First-principles data

When a surface Si atom (bonded to 3 Ge, and to C of the adsorbate; 0.4 Å below the adsorbate-free surface's top heavy atom) beside reacted AlMe2(OiPr) (split into C4H10AlO (on Ge and Si) and CH3 (on Si)) on clean Si0.5Ge0.5(100)-p(2×2) with buckled dimers (coverage 0.82 × 10¹⁴ cm⁻²) is calculated with r2SCAN+rVV10 (remark: one random arrangement of the alloy; other products may be lower), the shortest Si-Ge bond distance is 2.39 angstrom, the largest bonded Si–Ge distance is 2.45 angstrom and the surface–adsorbate Si–C bond length is 1.89 angstrom.